When the Si-Sb pair (Si_i–Sb_Si) in diamond cubic silicon (net moment 0 μB in the +1 state and 1 μB in the 0 state, metastable atomic configuration in the +1 and 0 states) is calculated with HSE06 (remark: such energies were too low in their lab check), the vertical emission energy for radiative electron capture at charge state +1 is 0.17 eV, the optical ionization energy (vertical) for electron detrapping from charge 0 is 0.30 eV, the vertical optical emission energy, defect to valence band, charge 0 before capture is 0.84 eV and the vertical optical transition energy for hole ionization at q = +1 is 0.97 eV.

When the vacancy-Mg pair (V_N–Mg_Ga) in wurtzite gallium nitride in P63mc (M_tot = 0 μ_B at q = +2, M_tot = 1 μ_B at q = +1) is calculated with r²SCAN (remark: one charge is never the lowest (negative U); such energies were too low in their lab check), the vertical emission energy for radiative electron capture at charge state +2 is 1.23 eV and the vertical optical transition energy for hole ionization at q = +2 is 1.13 eV.

When N on O's site in hexagonal La2O3 in P-3m1 (net spin 0 μB at charge +5 and 1 μB at charge +4) is calculated with DD-r2SCAN (remark: an unsure charge correction; such values missed their lab check), the vertical emission energy for radiative electron capture at charge state +5 is 3.18 eV.

We ran HISS on P on Al's site in wurtzite AlN in P63mc (net spin 1 μB at charge +1 and 0 μB at charge 0, in a metastable form at charge 0) (remark: one charge is never the lowest (negative U); such values missed their lab check) and found that its vertical emission energy for radiative electron capture at charge state +1 is 0.12 eV, its optical ionization energy (vertical) for electron detrapping from charge 0 is 4.80 eV, its vertical optical emission energy, defect to valence band, charge 0 before capture is 1.82 eV and its vertical optical transition energy for hole ionization at q = +1 is 6.50 eV.

We ran HISS on the C-As pair (C_O–As_Si) in α-quartz silica in P3221 (M_tot = 0 μ_B at q = +1, M_tot = 1 μ_B at q = 0) (remark: it has rearranged away from the named sites; the same atoms are lower as another defect; such values missed their lab check) and found that its vertical emission energy for radiative electron capture at charge state +1 is 3.86 eV, its optical ionization energy (vertical) for electron detrapping from charge 0 is 6.88 eV, its vertical optical emission energy, defect to valence band, charge 0 before capture is 2.10 eV and its vertical optical transition energy for hole ionization at q = +1 is 5.11 eV.

We ran r²SCAN on a Pt dopant on a Ga site (Pt_Ga) in zinc-blende gallium phosphide in F-43m (M_tot = 2 μ_B at q = +1, M_tot = 3 μ_B at q = 0) (remark: the spin is unsure; such energies were too low in their lab check) and found that its vertical emission energy for radiative electron capture at charge state +1 is 1.54 eV, its optical ionization energy (vertical) for electron detrapping from charge 0 is 1.74 eV, its vertical optical emission energy, defect to valence band, charge 0 before capture is 0.11 eV and its vertical optical transition energy for hole ionization at q = +1 is 0.30 eV.

We ran r²SCAN on a Na dopant on a Ca site (Na_Ca) in CaF2 (calcium fluoride) in Fm-3m (M_tot = 1 μ_B at q = 0, M_tot = 0 μ_B at q = -1) (remark: such energies were too low in their lab check) and found that its vertical emission energy for radiative electron capture at charge state 0 is 4.86 eV and its vertical optical transition energy for hole ionization at q = 0 is 3.17 eV.

When an Y dopant on a Si site (Y_Si) in 4H-silicon carbide in P63mc (quasi-cubic Si site, spin moment 1 μB in charge state 0 and 0 μB in charge state -1) is calculated with DD-r2SCAN (remark: such values missed their lab check), the vertical emission energy for radiative electron capture at charge state 0 is 2.05 eV, the optical ionization energy (vertical) for electron detrapping from charge -1 is 2.99 eV, the vertical optical emission energy, defect to valence band, charge -1 before capture is 0.52 eV and the vertical optical transition energy for hole ionization at q = 0 is 1.45 eV.

We ran HISS on the F-vacancy pair (F_i–V_In) in bixbyite indium oxide (In site, CN = 6 (O), d_avg = 2.19 Å, M = 2 μB (q = 0), 1 μB (q = -1)) (remark: the same atoms are lower as another defect; one charge is never the lowest (negative U); the host also self-traps holes; such values missed their lab check) and found that its vertical optical emission energy, defect to valence band, charge -1 before capture is 0.80 eV.

When the N-Ti pair (N_i–Ti_Hf) in baddeleyite-type hafnium oxide (net magnetization 0 μB (q = +1), 1 μB (q = 0), metastable geometry for q = +1) is calculated with HSE06 (remark: one charge is never the lowest (negative U); such energies were too low in their lab check), the vertical emission energy for radiative electron capture at charge state +1 is 2.67 eV and the optical ionization energy (vertical) for electron detrapping from charge 0 is 5.22 eV.

We ran DD-r2SCAN on a N dopant on an O site (N_O) in HfZrO4 (HZO) in Pc (at an O site coordinated by 2 Hf and 1 Zr (mean distance 2.11 Å), magnetic moment 1 μB in charge state 0 and 0 μB in charge state -1, metastable configuration in charge state -1) (remark: one charge is never the lowest (negative U); the host also self-traps holes; such values missed their lab check) and found that its vertical optical emission energy, defect to valence band, charge -1 before capture is 1.46 eV and its vertical optical transition energy for hole ionization at q = 0 is 3.99 eV.

We ran HSE06 on Mg on Al's site next to interstitial H in α-Al2O3 in R-3c (net spin 1 μB at charge +1 and 0 μB at charge 0, in a metastable form at charge +1) (remark: one charge is never the lowest (negative U); such energies were too low in their lab check) and found that its vertical emission energy for radiative electron capture at charge state +1 is 6.16 eV and its vertical optical transition energy for hole ionization at q = +1 is 1.96 eV.